First-principles data

trigonal As2 Na1 Pb2 Rb1 (No. 156), (11-20)-oriented surface, 8.5 Å slab
functional: DFT (PBEsol)
calculated smallest direct gap: 0.285 eV

CaSb2O4 (C2/m), sheet, 2 layers
functional: EV93
calculated smallest direct gap: 3.231 eV

monoclinic Cu1 Hg1 In1 Te3 (No. 8), (010)-oriented surface, 11.1 Å slab
functional: HISS
calculated smallest direct gap: 1.609 eV

ZnGePAs (Cc), (010) surface, 11.8 Å film
functional: DFT (PBEsol)
calculated smallest direct gap: 1.060 eV

monoclinic O3 Ru1 Ti1 (No. 11), (100)-oriented surface, 10.4 Å slab
functional: HSE06 hybrid DFT
calculated smallest direct gap: 0.289 eV

monoclinic ordered Si$_{0.5}$Ge$_{0.5}$ (No. 11), (010)-oriented surface, hydrogen-terminated film, 5.9 Å thick
functional: r2SCAN meta-GGA
calculated smallest direct gap: 1.741 eV

monoclinic Ba1 O4 Te1 (No. 14), (001)-oriented surface, 20.3 Å slab
functional: sX-LDA
calculated smallest direct gap: 4.062 eV

orthorhombic Cl3 Cs1 Pd1 (No. 72), (110)-oriented surface, 8.3 Å slab
functional: HSE12+SOC
calculated smallest direct gap: 3.555 eV

orthorhombic Cu2 Hg1 S2 Se2 Si1 (No. 42), (110)-oriented surface, 5.6 Å slab
functional: PBEsol+D3(BJ)
calculated smallest direct gap: 0.981 eV

orthorhombic C1 Cs1 N1 Se1 (No. 62)
functional: HSE06 hybrid DFT
calculated smallest direct gap: 4.844 eV

SrMgSe2 (R-3m), (11-20) surface, 10.3 Å film
functional: r2SCAN+SOC
calculated smallest direct gap: 2.046 eV

orthorhombic As1 Li1 Sr1 (No. 62)
functional: GW (G₀W₀@r2SCAN)
calculated smallest direct gap: 1.885 eV

monoclinic Ca2 O5 W1 (No. 5)
functional: HSEsol
calculated smallest direct gap: 5.329 eV

cubic Fr2 Se1 (No. 225), (110)-oriented surface, 14.9 Å slab
functional: GAM
calculated smallest direct gap: 0.769 eV

rhombohedral Br3 Cs1 Sr1 (No. 161), (11-20)-oriented surface, 4.2 Å slab
functional: DFT (PBEsol)
calculated smallest direct gap: 3.990 eV

Hf4ZrS10 (C2/m), sheet, 1 layer
functional: r2SCAN+D3(BJ)
calculated smallest direct gap: 1.588 eV